Calculations on the (100) surface of LaAu6 (space group C2/c) (7.7 Å film) with r2SCAN+SOC yield a work function Φ of 4.7 eV. With DFT (PBEsol), we obtain for a Hg₅S₂Se₂Te(1 0 0) slab (space group I4̄m2, No. 119) (film thickness 4.3 Å) a surface formation energy of 0.2 J m⁻². With rVV10, we obtain for Cu₄In₂Al₂S₆TeSe (space group P1, No. 1) an electron effective mass of 0.12 m_0. Calculations on InGa₃Te₂Se₂ (space group Cm, No. 8) with r2SCAN+D3(BJ) yield an E_form of -0.5 eV atom⁻¹. With DFT-LDA, we obtain for a neutral Ga-on-Mg antisite (next to 1 Ga, 10 Mg and 1 Mn) in Mg14MnGa (space group P-6m2) (48-atom cell, from the pure elements) (remark: doubtful: it includes the strain energy of another functional's geometry) a defect formation enthalpy ΔH_f of -0.2 eV. With WC, we obtain for V6CrFe (space group P4/mmm) a theoretical band gap of 0.0 eV. With DFT (PBEsol), we obtain for a VRu₃(0001) slab (space group P6₃/mmc, No. 194) (film thickness 4.2 Å) a work function Φ of 4.8 eV. With optB88-vdW, we obtain for PtTe₂ (platinum ditelluride) (space group P3̄m1, No. 164) a density of states within about 0.4 eV of the Fermi energy of 0.374 states/eV per atom. Calculations on a Mn₄AlC₂As(112̄0) slab (space group P6̄m2, No. 187) (film thickness 7.3 Å) with r2SCAN meta-GGA (remark: doubtful) yield a surface formation energy of 1.6 J m⁻². With PBEsol+DMFT, we obtain for Sc₆Mn₃Al₂GaC₃ (space group C2/m, No. 12) a largest lasting magnetic moment of any d shell in the paramagnetic regime of 0.546 μB, a largest unscreened (instantaneous) d-shell local moment of 2.060 μB and a quasiparticle mass renormalization of 1.391. Calculations on a (110) surface slab of BaY₂Ag₃ (thickness ≈ 8 Å, indices referred to the ordered cell, Eu substituted for the outermost Ba) with DFT (PBEsol) yield an avg. NN distance r_NN of 3.027 angstrom, a thickness between the outermost atoms of 5.359 angstrom and a nearest-neighbour distance from a substitution site to the rest of the slab of 3.428 angstrom. Calculations on BaInAs (space group Pnma, No. 62) with DFT (PBEsol) yield an E_form of -0.8 eV atom⁻¹. Calculations on In₆BiSb₂Se₃ (space group C2/m, No. 12) with r2SCAN meta-GGA yield a density of states within about 0.4 eV of the Fermi energy of 0.311 states/eV per atom, a polycrystalline shear modulus in the Voigt-Reuss-Hill approximation of 29.00 GPa, a polycrystalline Young's modulus (Hill) of 74.21 GPa, a maximum zone-centre vibrational frequency of the computational cell of 162.2 cm-1, a Voigt-Reuss-Hill Poisson ratio ν_VRH of 0.280 and a longitudinal sound velocity v_l (polycrystalline) of 3.662 km/s. With MACE-MPA-0 (machine-learned potential), we obtain for Au₂Ag₇PdSn₂ (space group Cm, No. 8) a polycrystalline shear modulus in the Voigt-Reuss-Hill approximation of 19.42 GPa, a polycrystalline Young's modulus (Hill) of 53.79 GPa, a maximum zone-centre vibrational frequency of the computational cell of 144.3 cm-1, a Voigt-Reuss-Hill Poisson ratio ν_VRH of 0.385, a longitudinal sound velocity v_l (polycrystalline) of 3.065 km/s and a speed of sound (shear waves, polycrystal) of 1.327 km/s. With HSE06 hybrid DFT, we obtain for Pd₅Zn₂Al (space group I4/mmm, No. 139) (remark: doubtful: it includes the strain energy of another functional's geometry) an E_form of -0.8 eV atom⁻¹. Calculations on a H(O) center in rhombohedral lanthanum aluminium oxide (1 in every 24 substituted) with r2SCAN meta-GGA (remark: doubtful: it includes the strain energy of another functional's geometry) yield an energy of substitution of 6.8 eV. With HSEsol, we obtain for an InAl₂P₂As(0 1 0) slab (space group Cm, No. 8) (film thickness 8.0 Å) a theoretical E_g (direct) of 2.331 eV. Calculations on a Si(As) center in Ga₄P₂AsSb (space group P222₁, No. 17) (1 in every 4 substituted) with r2SCAN meta-GGA yield a theoretical maximum gap around the Fermi energy of 0.819 eV and a theoretical gap between the highest occupied and lowest unoccupied levels of 0.000 eV. Calculations on Co₃Cu (space group P6̄m2, No. 187) with PET-OMat-S (machine-learned potential) yield an E_form of 0.1 eV atom⁻¹. With DD-r2SCANH, we obtain for Cs₂Tl₃Br₅ (space group C2/m, No. 12) a theoretical maximum gap around the Fermi energy of 4.944 eV and a theoretical gap between the highest occupied and lowest unoccupied levels of 4.944 eV. With optPBE-vdW, we obtain for a neutral H interstitial in Sr4CaS5 (space group I4/mmm) (30-atom cell) a total magnetic moment per cell of 1 μB. Calculations on Al substituting for Ga in Pt4Zn3Ga (space group C2/m) (1 in 4) with HSE06 hybrid DFT (remark: doubtful: it includes the strain energy of another functional's geometry) yield an energy of substitution of -0.9 eV. With HISS, we obtain for a BaAlSiF(1 0 0) slab (space group P4/nmm, No. 129) (film thickness 4.2 Å) an ionization energy of 4.1 eV. Calculations on Hf₅MnRh₄ (space group P4/mmm, No. 123) with r2SCAN meta-GGA (remark: doubtful) yield a density of states within about 0.2 eV of the Fermi energy of 0.728 states/eV per atom.